* TiTaB3 (space group Cmcm, orthorhombic): SCAN+rVV10 density of states within about 0.2 eV of the Fermi energy 0.153 states/eV per atom
* Rh8Sn(001) surface (space group I4/mmm, tetragonal), 7.7 Å film: PBEsol density of states within about 0.2 eV of the Fermi energy 1.757 states/eV per atom
* CoPt2Ni4(11-20) surface (space group R3m, rhombohedral), 6.5 Å film: LDA density of states within about 0.2 eV of the Fermi energy 1.721 states/eV per atom, spin polarization P close to the Fermi level -69.05 %, maximum atom-resolved spin moment 1.957 μB
* MnFe3PtNi3 (space group Imm2, orthorhombic): PBEsol density of states within about 0.2 eV of the Fermi energy 1.004 states/eV per atom, spin polarization P close to the Fermi level 9.73 %, modulus of rigidity (Hill average) 99.18 GPa, isotropic Young's modulus in the Voigt–Reuss–Hill (VRH) scheme 253.2 GPa, maximum atom-resolved spin moment 2.654 μB, ν_VRH 0.276